Computed values

WC run on half-Heusler AlLiGe finished: density of electronic states g(E) within roughly 0.4 eV on either side of the Fermi level = 0.044 states/eV per atom
DFT-r2SCAN run on MoW₃ (R3̄m), +1% biaxial strain in the (0001) plane ({111} of the parent cubic lattice) (remark: doubtful) finished: density of electronic states g(E) within roughly 0.4 eV on either side of the Fermi level = 0.468 states/eV per atom
DFT-PBEsol run on GaInAsSb (R3m), +1.5% biaxial strain in the (0001) plane, indexed on the ordered cell finished: density of electronic states g(E) within roughly 0.4 eV on either side of the Fermi level = 0.114 states/eV per atom
DFT-PBE run on AlGaPSb (R3m) finished: density of electronic states g(E) within roughly 0.4 eV on either side of the Fermi level = 0.048 states/eV per atom
DFT-PBEsol run on GaBi₃Br₃ (Pm3̄m) finished: density of electronic states g(E) within roughly 0.4 eV on either side of the Fermi level = 0.492 states/eV per atom
DFT-PBE run on TaZrC₂ (R3̄m), Ti substituting for Ta, substitution level 1/7 finished: density of electronic states g(E) within roughly 0.4 eV on either side of the Fermi level = 0.268 states/eV per atom
r²SCAN+D4 run on In₂CaSi₂ (P4mm) finished: density of electronic states g(E) within roughly 0.4 eV on either side of the Fermi level = 0.152 states/eV per atom
DFT-PBEsol run on AlCu₃Ag₄ (Pmm2) finished: density of electronic states g(E) within roughly 0.4 eV on either side of the Fermi level = 0.292 states/eV per atom